DFT results

crystal; space group; method; result
SrFe2(PO4)2; P21/c, No. 14; r2SCAN+U; "nearest neighbours (P–O) 1.53 Å; nearest neighbours (Fe–O) 2.03 Å; nearest neighbours (Sr–O) 2.47 Å"
CoNi15Zn4; P4/mmm, No. 123; DFT-r2SCAN; "nearest neighbours (Co–Ni) 2.45 Å; nearest neighbours (Ni–Ni) 2.45 Å; nearest neighbours (Ni–Zn) 2.49 Å"
Y2Co3Ge4; Cmce; DFT-r2SCAN; "nearest neighbours (Co–Ge) 2.39 Å; nearest neighbours (Y–Ge) 2.91 Å"
Mn11Ta4O21; P-3c1, No. 165; r2SCAN+U; "nearest neighbours (Ta–O) 1.90 Å; nearest neighbours (Mn–O) 2.06 Å"
Sc2MgRh4Ga; R-3m, No. 166; DFT-r2SCAN; "nearest neighbours (Sc–Rh) 2.64 Å; nearest neighbours (Rh–Ga) 2.65 Å; nearest neighbours (Mg–Rh) 2.72 Å"
V3Se4; C2/m, No. 12; DFT-r2SCAN; nearest neighbours (V–Se) 2.51 Å
Fe2Co3Pt4; C2/m, No. 12; DFT-r2SCAN; "nearest neighbours (Co–Co) 2.48 Å; nearest neighbours (Co–Pt) 2.59 Å; nearest neighbours (Fe–Co) 2.61 Å"
PdTiO4; Cmmm, No. 65; DFT-r2SCAN; "nearest neighbours (Ti–O) 1.95 Å; nearest neighbours (Pd–O) 1.98 Å"
Sc2Ni2Al; C2/c; DFT-r2SCAN; "nearest neighbours (Ni–Ni) 2.34 Å; nearest neighbours (Ni–Al) 2.44 Å; nearest neighbours (Sc–Ni) 2.64 Å"
CeRh3B; Pm-3m; DFT-r2SCAN; "nearest neighbours (Rh–B) 2.10 Å; nearest neighbours (Ce–Rh) 2.98 Å"
BaSr2MgI8; P2/m, No. 10; r2SCAN+rVV10; "nearest neighbours (Mg–I) 2.92 Å; nearest neighbours (Sr–I) 3.26 Å; nearest neighbours (Ba–I) 3.38 Å"
CaLaCuAl7; P4mm, No. 99; DFT-r2SCAN; "nearest neighbours (Cu–Al) 2.40 Å; nearest neighbours (Al–Al) 2.55 Å; nearest neighbours (Ca–Al) 3.20 Å; nearest neighbours (La–Al) 3.25 Å"
CuGa6; Cmcm, No. 63; DFT-r2SCAN; nearest neighbours (Cu–Ga) 2.53 Å
Ra2MgPuO6; Fm-3m, No. 225; r2SCAN+U; "nearest neighbours (Pu–O) 2.08 Å; nearest neighbours (Mg–O) 2.16 Å; nearest neighbours (Ra–O) 2.99 Å"
Ta6Mn5Fe; Immm, No. 71; DFT-r2SCAN; "nearest neighbours (Ta–Mn) 2.63 Å; nearest neighbours (Ta–Fe) 2.64 Å"
SrLa; P4/nmm; DFT-r2SCAN; "nearest neighbours (La–La) 3.68 Å; nearest neighbours (Sr–Sr) 4.01 Å"
Ca2Rh5GaGe2; P4/mbm, No. 127; DFT-r2SCAN; "nearest neighbours (Rh–Ge) 2.45 Å; nearest neighbours (Rh–Ga) 2.68 Å; nearest neighbours (Ca–Ge) 2.81 Å"
SrMg2Rh; Cmcm, No. 63; DFT-r2SCAN; "nearest neighbours (Mg–Rh) 2.72 Å; nearest neighbours (Sr–Rh) 3.17 Å"
Ca2LaMn4AmO12; Pm, No. 6; r2SCAN+U; "nearest neighbours (Mn–O) 1.94 Å; nearest neighbours (Am–O) 2.33 Å; nearest neighbours (Ca–O) 2.37 Å; nearest neighbours (La–O) 2.41 Å"
CrFeRh2; I4/mmm; DFT-r2SCAN; "nearest neighbours (Cr–Rh) 2.62 Å; nearest neighbours (Fe–Rh) 2.62 Å"
NiZn8; I4/mmm, No. 139; DFT-r2SCAN; "nearest neighbours (Zn–Zn) 2.61 Å; nearest neighbours (Ni–Zn) 2.62 Å"
Sc2ZrZn5; I4/mmm, No. 139; DFT-r2SCAN; "nearest neighbours (Zn–Zn) 2.76 Å; nearest neighbours (Zr–Zn) 2.76 Å; nearest neighbours (Sc–Zn) 2.78 Å"
Zr4NbNi5Sn5; R3m, No. 160; DFT-r2SCAN; "nearest neighbours (Nb–Ni) 2.54 Å; nearest neighbours (Ni–Sn) 2.54 Å; nearest neighbours (Zr–Ni) 2.63 Å"
Y3S4; C2/m; DFT-r2SCAN; nearest neighbours (Y–S) 2.69 Å